Crystal & Space group & System & Functional & Remark & Result \\
\hline
Mn$_{2}$SSe & P4mm & +1.5% isotropic strain within the (001) plane & HSE06 & - & maximum site-projected spin moment 4.079 μ_B \\
BaCrSiO5 & C2/c & - & PBE+U & - & maximum site-projected spin moment 2.410 μ_B \\
BaMnIn4O8 & Imm2 & - & PBE+U & - & maximum site-projected spin moment 4.660 μ_B \\
Mn$_{4}$ZnFeO$_{8}$ & F$\bar{4}$3m & - & r2SCAN & - & maximum site-projected spin moment 3.960 μ_B \\
NiLi$_{3}$Na$_{2}$F$_{8}$ & C2/m & - & r2SCAN & - & maximum site-projected spin moment 0.990 μ_B \\
VBiBr$_{6}$ & - & atomically thin sheet, uniaxially strained by +3% along a shortest lattice vector, transverse dimensions unchanged & PBE & - & maximum site-projected spin moment 1.924 μ_B; E$_{strain}$ 2.390 meV/atom; uniaxial membrane stress (negative in compression) 0.509 N/m \\
Cr$_{2}$YLaO$_{6}$ & R3 & +1% [0001] uniaxial strain & PBEsol & - & maximum site-projected spin moment 2.815 μ_B \\
SnMnZr & P$\bar{6}$2m & - & PBE & - & maximum site-projected spin moment 3.240 μ_B \\
Zr$_{2}$CoNaF$_{11}$ & C2/m & +2% [010] uniaxial strain & PBEsol & - & maximum site-projected spin moment 2.561 μ_B; uniaxial stress (tension positive) 2.397 GPa \\
MnBaP$_{2}$O$_{8}$ & P$\bar{3}$m1 & - & PBE+U & - & maximum site-projected spin moment 3.140 μ_B \\
MnHfSr$_{2}$O$_{6}$ & P4/mmm & -2.4% isotropic strain within the (001) plane & PBEsol & not the ground state & maximum site-projected spin moment 2.628 μ_B; E$_{strain}$ 19.74 meV/atom; mean in-plane stress (negative in compression) -10.94 GPa \\
V$_{3}$Zn$_{2}$O$_{8}$ & P31c & - & PBE+U & - & maximum site-projected spin moment 1.030 μ_B \\